Simulation summary

When scandium aluminum nitride (ScAl7N8) in Cm, #8 is calculated with PET-OMat-S (machine-learned potential), the volume is 11.1 Å³/atom.